MoCsF7 (space group Pa-3, cubic); DFT-r2SCAN; occupation n_5p per Cs atom: 6.0; cesium 5p band centre (filled states only, valence band top at zero): -3.31 eV; occupation n_4d per Mo atom: 2.9; molybdenum 4d band centre (filled states only, valence band top at zero): -4.21 eV; occupation n_2p per F atom: 5.5; fluorine 2p band centre (filled states only, valence band top at zero): -1.69 eV
SnGa4In4 (space group I4/mmm, tetragonal); DFT-r2SCAN; occupation n_4p per Ga atom: 1.8; DOS-weighted average of E − EF over occupied Ga 4p states: -3.84 eV; occupation n_5s per Sn atom: 1.6; DOS-weighted average of E − EF over occupied Sn 5s states: -6.37 eV; occupation n_5p per Sn atom: 2.2; DOS-weighted average of E − EF over occupied Sn 5p states: -3.17 eV
Fe3B7O13I (space group R3c); r2SCAN+U; occupation n_5p per I atom: 5.5; iodine 5p band centre (filled states only, valence band top at zero): -2.20 eV
GeI3Br4 (space group Amm2); r2SCAN+rVV10; occupation n_4s per Ge atom: 1.2; DOS-weighted average of E − EF over occupied Ge 4s states: -11.21 eV; occupation n_4p per Ge atom: 2.1; occupation n_5p per I atom: 5.0; DOS-weighted average of E − EF over occupied I 5p states: -2.75 eV; occupation n_4p per Br atom: 5.2
C12H20N12Na2NiO18 (space group P-1, triclinic); r2SCAN+rVV10; occupation n_3d per Ni atom: 8.5; nickel 3d band centre (filled states only, valence band top at zero): -0.95 eV; occupation n_2p per C atom: 1.5; carbon 2p band centre (filled states only, valence band top at zero): -7.64 eV; occupation n_2p per O atom: 4.8; oxygen 2p band centre (filled states only, valence band top at zero): -4.70 eV
Sn3Ga2Br8 (space group C2/m, monoclinic); r2SCAN+rVV10; occupation n_4s per Ga atom: 1.9; gallium 4s band centre (filled states only, valence band top at zero): -3.49 eV; occupation n_4p per Ga atom: 1.0; occupation n_5s per Sn atom: 1.9; tin 5s band centre (filled states only, valence band top at zero): -5.56 eV; occupation n_5p per Sn atom: 1.5
Rb2In2Te6O16 (space group P-1, triclinic); DFT-r2SCAN; occupation n_5s per Te atom: 1.3; tellurium 5s band centre (filled states only, valence band top at zero): -7.99 eV; occupation n_5p per Te atom: 1.9; tellurium 5p band centre (filled states only, valence band top at zero): -3.98 eV; occupation n_2p per O atom: 5.0; oxygen 2p band centre (filled states only, valence band top at zero): -2.33 eV
InZnZr (space group Amm2, orthorhombic); DFT-r2SCAN; occupation n_5p per In atom: 2.5; DOS-weighted average of E − EF over occupied In 5p states: -2.93 eV
AgI2Br (space group P2_1/c, monoclinic); r2SCAN+rVV10; occupation n_4d per Ag atom: 9.9; silver 4d band centre (filled states only, valence band top at zero): -2.64 eV; occupation n_5p per I atom: 5.0; iodine 5p band centre (filled states only, valence band top at zero): -2.32 eV; occupation n_4p per Br atom: 5.4; bromine 4p band centre (filled states only, valence band top at zero): -2.24 eV
La5Ge5Si2 (space group C2/m, monoclinic); DFT-r2SCAN; occupation n_5d per La atom: 2.1; DOS-weighted average of E − EF over occupied La 5d states: -2.24 eV; occupation n_4f per La atom: 0.2; DOS-weighted average of E − EF over occupied La 4f states: -1.47 eV; occupation n_4s per Ge atom: 1.4; DOS-weighted average of E − EF over occupied Ge 4s states: -8.27 eV
ZrTi3As2P2 (space group P3m1); DFT-r2SCAN; occupation n_4d per Zr atom: 3.2; DOS-weighted average of E − EF over occupied Zr 4d states: -3.08 eV; occupation n_3d per Ti atom: 3.0; DOS-weighted average of E − EF over occupied Ti 3d states: -2.54 eV; occupation n_4s per As atom: 1.6; DOS-weighted average of E − EF over occupied As 4s states: -11.27 eV
Hf2InP (space group R3m); DFT-r2SCAN; occupation n_3p per P atom: 3.6; DOS-weighted average of E − EF over occupied P 3p states: -4.53 eV
Ga2Cu2Sc3 (space group Immm, orthorhombic); DFT-r2SCAN; occupation n_3d per Sc atom: 1.8; DOS-weighted average of E − EF over occupied Sc 3d states: -1.70 eV; occupation n_3d per Cu atom: 9.7; DOS-weighted average of E − EF over occupied Cu 3d states: -3.32 eV; occupation n_4s per Ga atom: 1.3; DOS-weighted average of E − EF over occupied Ga 4s states: -6.54 eV
FeTi2B2 (space group Cmmm, orthorhombic); DFT-r2SCAN; occupation n_3d per Ti atom: 2.9; DOS-weighted average of E − EF over occupied Ti 3d states: -2.28 eV; occupation n_3d per Fe atom: 6.8; DOS-weighted average of E − EF over occupied Fe 3d states: -1.91 eV; occupation n_2p per B atom: 2.7; DOS-weighted average of E − EF over occupied B 2p states: -3.90 eV
SrY5Ag6 (space group Cmmm); DFT-r2SCAN; occupation n_4d per Y atom: 2.2; DOS-weighted average of E − EF over occupied Y 4d states: -1.81 eV; occupation n_4d per Ag atom: 9.8; DOS-weighted average of E − EF over occupied Ag 4d states: -5.17 eV
Zn3RhSr2Ge4 (space group P-4m2, tetragonal); DFT-r2SCAN; occupation n_4p per Ge atom: 3.5; DOS-weighted average of E − EF over occupied Ge 4p states: -2.99 eV
Pd6VTe (space group P4/mmm, tetragonal); DFT-r2SCAN; occupation n_3d per V atom: 3.6; DOS-weighted average of E − EF over occupied V 3d states: -1.91 eV; occupation n_4d per Pd atom: 9.3; DOS-weighted average of E − EF over occupied Pd 4d states: -2.89 eV; occupation n_5s per Te atom: 1.8; DOS-weighted average of E − EF over occupied Te 5s states: -12.33 eV
Sn4Pd15Nb (space group P4/mmm, tetragonal); DFT-r2SCAN; occupation n_5p per Sn atom: 2.4; DOS-weighted average of E − EF over occupied Sn 5p states: -4.52 eV
Zn4AgY (space group F-43m, cubic); DFT-r2SCAN; occupation n_4d per Y atom: 2.8; DOS-weighted average of E − EF over occupied Y 4d states: -2.64 eV; occupation n_4d per Ag atom: 9.8; DOS-weighted average of E − EF over occupied Ag 4d states: -5.19 eV; occupation n_3d per Zn atom: 10; DOS-weighted average of E − EF over occupied Zn 3d states: -7.87 eV
PuCaBa2O6 (space group C2/m, monoclinic); r2SCAN+U; occupation n_2p per O atom: 4.9; oxygen 2p band centre (filled states only, valence band top at zero): -2.46 eV
Ti2Se2S (space group R-3m, rhombohedral); r2SCAN+rVV10; occupation n_3d per Ti atom: 2.9; DOS-weighted average of E − EF over occupied Ti 3d states: -3.07 eV; occupation n_4p per Se atom: 4.4; DOS-weighted average of E − EF over occupied Se 4p states: -3.18 eV; occupation n_3p per S atom: 4.6; DOS-weighted average of E − EF over occupied S 3p states: -6.12 eV
ThInCsCl6 (space group P-31c, trigonal); r2SCAN+rVV10; occupation n_5f per Th atom: 0.6; thorium 5f band centre (filled states only, valence band top at zero): -2.00 eV; occupation n_3p per Cl atom: 5.4; chlorine 3p band centre (filled states only, valence band top at zero): -2.25 eV
RhRuHf2 (space group Fm-3m, cubic); DFT-r2SCAN; occupation n_5d per Hf atom: 2.8; DOS-weighted average of E − EF over occupied Hf 5d states: -3.36 eV; occupation n_4d per Ru atom: 7.4; DOS-weighted average of E − EF over occupied Ru 4d states: -3.04 eV; occupation n_4d per Rh atom: 8.3; DOS-weighted average of E − EF over occupied Rh 4d states: -3.60 eV
MoNi12Ga3 (space group P4/mmm); DFT-r2SCAN; occupation n_4d per Mo atom: 5.3; DOS-weighted average of E − EF over occupied Mo 4d states: -3.90 eV; occupation n_3d per Ni atom: 8.8; DOS-weighted average of E − EF over occupied Ni 3d states: -2.10 eV; occupation n_4s per Ga atom: 1.3; DOS-weighted average of E − EF over occupied Ga 4s states: -7.54 eV